Simulation summary

When S (Pnnm) (+2.4% biaxial strain in the (010) plane) is calculated with evGW0@r2SCAN, the calculated direct gap Eg,dir is 4.092 eV.

When InAl₃Sb₃As (P3m1) is calculated with HSE06 hybrid DFT, the calculated direct gap Eg,dir is 0.333 eV.

We ran HSE06+D3(BJ) on C₁₈H₁₄N₂S₄ (P2₁/c) ((100) plane strained biaxially by -1%) and found that its calculated direct gap Eg,dir is 3.145 eV, its elastic strain energy is 0.137 meV atom⁻¹ and its mean in-plane normal stress in the tension-positive convention is -0.236 GPa.

We ran HSE06 hybrid DFT on Mg2Hg2SSe3 (R3m) (-0.75% uniaxial strain along [1-100]) and found that its calculated direct gap Eg,dir is 0.920 eV, its elastic strain energy is 0.000 meV atom⁻¹ and its axial stress under uniaxial loading (tensile positive) is -0.365 GPa.

We ran evGW0@r2SCAN on Cl (Cmce) and found that its calculated direct gap Eg,dir is 5.890 eV.

We ran DFT-LDA on C₂H₂N₂S₂ (Pbca) (pressurized to 3 GPa) (remark: doubtful: the cells may differ in a second way, such as a distortion that only some of them made, so their differences needn't come from the stated change) and found that its calculated direct gap Eg,dir is 2.614 eV.

When SiGe₃N₄O₂ (P1) ((001) plane strained biaxially by +4.5%) is calculated with evGW@r2SCAN, the calculated direct gap Eg,dir is 5.476 eV.

We ran HSE06+D3 on dry ice (CO₂) (+3% axial strain along [110] at fixed cross-section) and found that its calculated direct gap Eg,dir is 8.520 eV.

When Cd₂Zn₅Te₇ (R3m) ((0001) plane strained biaxially by -0.5%) is calculated with HSE06 hybrid DFT, the calculated direct gap Eg,dir is 1.785 eV.

We ran DD-RSH-CAM on ZrTi₃O₈ (Pm) (-2.4% uniaxial strain parallel to [010]) and found that its calculated direct gap Eg,dir is 5.419 eV.

We ran HSE06+D3(BJ) on Te2AsPCl2 (Cm) and found that its calculated direct gap Eg,dir is 1.268 eV, its harmonic average of the effective mass of holes over crystal directions is 0.673 m0, its G_VRH is 20.27 GPa, its Hill-averaged Young's modulus is 48.16 GPa and its Voigt-Reuss-Hill Poisson ratio ν_VRH is 0.188.

We ran r2SCAN50 on PbCd₂ZnSe₄ (Pm) and found that its calculated direct gap Eg,dir is 4.403 eV.

We ran SCAN on CsTlSe (P4/nmm) and found that its calculated direct gap Eg,dir is 1.352 eV.

We ran PBEsol+U on Cu₂ZnSiSe₂Te₂ (C2) and found that its calculated direct gap Eg,dir is 0.737 eV.

We ran HSE06 hybrid DFT on HfZr2S6 (P-3m1) and found that its calculated direct gap Eg,dir is 1.017 eV.

We ran HSE06 hybrid DFT on Mg₂LaZnSb₃ (P6₃/mmc) and found that its calculated direct gap Eg,dir is 1.240 eV and its harmonic average of the effective mass of holes over crystal directions is 0.181 m0.